Computed values

tetragonal PrPt2In6Sn (105) surface in I4/mmm by RPBE → surface formation energy 0.6 J/m2
hexagonal BaGa(BO3)F2 in P6_3/m by G0W0 from r2SCAN, before the exciton → calculated E_g (G0W0, no excitonic correction) 8.72 eV